DFT results

## appearance of F⁺ from gaseous HfF(NH₂) under electron impact (co-products: Hf(NH₂) + 2 e⁻)
PBE0-D3(BJ)//ωB97X-D3(BJ) results
remark: not checked against measurements; the spin-orbit correction may lower a closed shell slightly too much
Eth (thermochemical, 0 K): 24.14 eV

## electron-induced heterolytic cleavage LaCl₃(OH₂) → LaCl₂(OH₂)⁺ + Cl⁻ in the gas phase
PBE0-D3(BJ)//ωB97X-D3(BJ) results
remark: not checked against measurements
Eth (thermochemical, 0 K): 7.22 eV

## gas-phase dissociative electron attachment e⁻ + InH2(OEt) → InH(OEt)⁻ + H
CCSD(T)//ωB97X-D3(BJ) results
remark: not checked against measurements
Eth (thermochemical, 0 K): 1.05 eV

## gas-phase dissociative ionization e⁻ + HfCl3(OSiMe3) → HfCl2(OSiMe3)⁺ (rearranged) + Cl + 2 e⁻
ωB97M-V//ωB97X-D3(BJ) results
remark: not checked against measurements
Eth (thermochemical, 0 K): 11.79 eV

## the gas-phase dissociative electron attachment e⁻ + NbO2Br → NbOBr + O⁻
r2SCAN-D4//ωB97X-D3(BJ) results
remark: not checked against measurements
Eth (thermochemical, 0 K): 5.34 eV

## gas-phase ion-pair formation e⁻ + InMe2Ph → InMePh⁺ + CH3⁻ + e⁻
ωB97M-V//ωB97X-D3(BJ) results
remark: not checked against measurements
Eth (thermochemical, 0 K): 8.51 eV

## gas-phase dissociative ionization e⁻ + AlMe2(OtBu) → AlMe(OtBu)⁺ + CH3 + 2 e⁻
PBE0-D3(BJ)//ωB97X-D3(BJ) results
remark: not checked against measurements
Eth (thermochemical, 0 K): 9.64 eV

## gas-phase DEA reaction WF₄ + e⁻ → WF₃ + F⁻
CCSD(T)//ωB97X-D3(BJ) results
remark: not checked against measurements; a ground state's spin is unsure
Eth (thermochemical, 0 K): 2.11 eV